DFT results

Calculations on the half-reaction [SnF3(H2O)3]⁺(aq) + 2 e⁻ → [SnF3]⁻(aq) + 3 H2O with PBE0-D3(BJ)/SMD//B3LYP-D4 with 12 explicit outer waters (remark: the method's mean absolute error on like measurements is 0.19 V) yield a standard potential E° vs. SHE of 0.19 V.
With r2SCAN+rVV10, we obtain for a W atom (in F3W; bonded to 3 F, and to 2 Ru of the surface) of the adsorbed product of the step WF4* → WF3* + F* (earlier: WF6 dissociates at its bond to F, then the fragment gives F to the face) on pristine ruthenium (0001) substrate (areal coverage of 0.99 per square nanometer) (remark: the product may have lower forms) a minimum W–F bond length of 1.88 Å, a maximum bond distance r_max(W–F) of 1.96 Å, a distance from W to the nearest surface Ru atom of 2.37 Å, a maximum W–Ru bond distance to the substrate of 2.40 Å and a Δz above the uppermost heavy atom of the adsorbate-free surface of 1.9 Å.
With LAK on r2SCAN geometries, we obtain for an O atom (bonded to 2 In and 2 Zn; 3.06 Å from the defect) at an O vacancy holding two H (charge +2; as one H on metal and a hydroxyl; the missing O was bonded to 3 In; nearest metals In at 2.1 Å, In at 2.2 Å, In at 2.9 Å, Zn at 3.5 Å and In at 3.6 Å) in amorphous In-Zn oxide (In:Zn = 1:5) (remark: such values missed their lab check; a learned potential made the glass) a ¹⁷O quadrupole coupling C_Q (eQV_zz/h) of -3.37 MHz.
Calculations on a Ru atom (in C7H9Ru; bonded to 5 C, and to 2 O of the surface) of the adsorbed product of the step O-H* + Ru(EtCp)(dmpd) → O-Ru(EtCp)* + Hdmpd (dmpd = 2,4-dimethylpentadienyl) on α-cristobalite SiO2(101) surface with 4.9 single silanol groups per nm² (areal coverage of 0.61 per square nanometer) with PBEsol ΔSCF on r2SCAN+rVV10 geometries (remark: not checked against measurements; the product may have lower forms; less sure for a transition metal in a compound) yield a core-level Ru 3d5/2 binding-energy shift (relative to Ru bonded to 10 C in gaseous Ru(EtCp)(dmpd)) of 0.52 eV.
Calculations on a N interstitial defect in monoclinic hafnium oxide (charge +3, C1 symmetry, local vibrational mode: the highest of 3, mainly a stretch of O-N) with RPBE at r2SCAN's lattice (remark: its lab check passed, but had no case like this) yield a harmonic frequency of 1222 cm^-1.
Calculations on WC-type NbN in P-6m2 (r2SCAN structure) with PBEsol + Boltzmann transport with a constant relaxation time (remark: the same calculation in r2SCAN missed its lab check on Hall coefficients for a constant mean free path) yield a weak-field ordinary Hall coefficient at 295 K with the magnetic field along the a axis of 57.2 ×10⁻¹⁰ m³/C, an initial slope dρ_H/dB of the ordinary Hall resistivity at 295 K for B ∥ c (negative if electron-like) of 29.7 ×10⁻¹⁰ m³/C and a direction-averaged ordinary low-field Hall coefficient RH at 295 K (negative for electrons) of 48.0 ×10⁻¹⁰ m³/C.
Calculations on gaseous ZrEtCl2 (name: dichloro(ethyl)zirconium) with CCSD(T)//ωB97X-D3(BJ) (remark: not checked against measurements) yield an ionization energy without geometry relaxation of 6.91 eV, an adiabatic ionisation energy of 6.80 eV and a vertical first electron affinity of 0.65 eV.
With dielectric-dependent r2SCAN hybrid on r2SCAN geometries, we obtain for sulfur interstitial at the extrinsic Frank partial in silicon (Si) in Fd-3m (Burgers vector 1/3⟨111⟩, line along ⟨110⟩, fault plane (111), core structure: 5/7 ring, with every atom fourfold, one defect per 15.4 Å of line) (remark: the same calculation in r2SCAN missed its lab check) an Eb to the dislocation (q = 0, Eb > 0 attractive) of 2.28 eV.
Calculations on a Ga atom (with a share of the trapped electrons; neighbours O at 1.86, 1.91 and 1.93 Å; nearest metal In at 2.80 Å; 1.83 Å from the defect) at an O vacancy holding one H (charge -1; as H on metal; the missing O was bonded to 1 In, 1 Ga and 1 Zn; nearest metals In at 1.7 Å, Ga at 1.8 Å, Zn at 2.1 Å, Zn at 2.8 Å and Ga at 3.1 Å) in amorphous InGaZnO4 quenched at 3 K/ps with DFT (r2SCAN) (remark: not checked against measurements; a learned potential made the glass; metals trap two of the electrons, and in HSE06 such forms are almost never as stable as charge +1; without the cell's charged background, about 0.2 eV higher per unit of positive charge; with the core hole its sign may differ) yield a Ga 1s binding energy shift in the initial-state approximation, relative to the Ga mean in the pristine film of 0.31 eV and a Ga 1s BE shift (initial state only, same atom, defective minus pristine) of 0.11 eV.
With DFT (LDA), we obtain for AlN (wurtzite), La content 16.7% of cation sites ((0001) film, -1% biaxial strain, one Al40La8N48 SQS) (remark: the same calculation in r2SCAN+rVV10 missed its lab check) a thickness coupling coefficient kt² of 3.8 %.
Calculations on Al0.75Sc0.25N (wurtzite), La content 16.7% of cation sites ((0001) film, +2% biaxial strain, one Al28Sc12La8N48 SQS) with DFT-PBEsol (remark: not checked against measurements) yield a static relative permittivity εr normal to c at constant strain of 13.79 and a static relative permittivity εr along c at constant strain of 18.40.
Calculations on the reaction Ti(CH3CH(CH3)O)2* + H* → Ti(CH3CH(CH3)O)* + CH3CH(CH3)OH* on N/Ti-terminated TiN(100) with harmonic transition-state theory on r2SCAN+rVV10//rev-vdW-DF2 (remark: the same calculation in rev-vdW-DF2 missed its lab check on barriers) yield a log10 of the forward rate constant in s⁻¹ at 200 °C, per site at unit coverages of -14.9, a log10 of the forward rate constant in s⁻¹ at 300 °C, per site at unit coverages of -10.0, a log10 of the forward rate constant in s⁻¹ at 400 °C, per site at unit coverages of -6.5 and a log10(k_rev/s⁻¹) at 300 °C, per site at unit coverages of 10.1.
Calculations on interstitial Zn in 4H-SiC in P63mc (4H polytype, charge +2, no free-carrier scattering, 1e20 defects/cm³) with PBEsol (partly with r2SCAN force constants) + T-matrix and Boltzmann transport (remark: the same calculation in r2SCAN missed its lab check on dopants that give free carriers; the defect's scattering is probably a little low) yield a mean defect scattering rate of 2 THz phonons of 0.68 ns⁻¹, a mean defect scattering rate of 3 THz phonons of 5.5 ns⁻¹, a mean defect scattering rate of 4 THz phonons of 45 ns⁻¹, a mean defect scattering rate of 6 THz phonons of 210 ns⁻¹, a mean defect scattering rate of 8 THz phonons of 110 ns⁻¹ and a mean defect scattering rate of 12 THz phonons of 130 ns⁻¹.
Calculations on WCl5 + CH3CH(CH3)OH → W(CH3CH(CH3)O)Cl4 + HCl (protonolysis, gas phase) with transition-state theory with Eckart tunneling on r2SCAN-D4//ωB97X-D3(BJ) (remark: the same calculation in ωB97M-V missed its lab check on rates; overstated, as the saddle lies below the reactants; strong spin-orbit coupling is left out) yield a base-10 logarithm of the limiting high-pressure rate constant k∞ in cm³ molecule⁻¹ s⁻¹ at 100 °C of -11.7, a base-10 logarithm of the limiting high-pressure rate constant k∞ in cm³ molecule⁻¹ s⁻¹ at 200 °C of -12.4, a base-10 logarithm of the limiting high-pressure rate constant k∞ in cm³ molecule⁻¹ s⁻¹ at 300 °C of -12.9 and a base-10 logarithm of the limiting high-pressure rate constant k∞ in cm³ molecule⁻¹ s⁻¹ at 400 °C of -13.2.
Calculations on the formation of the MoOS⁺/O⁻ ion pair in electron collisions with free MoO2S molecules with r2SCAN-D4//ωB97X-D3(BJ) (remark: not checked against measurements) yield a thermochemical threshold at 0 K of 12.87 eV.
Calculations on interstitial Cl in ScSi in Cmcm with PBEsol + defect scattering theory (remark: not checked against measurements) yield a Δρ0,avg/c in the dilute limit of 32.5 μΩ cm per at.%.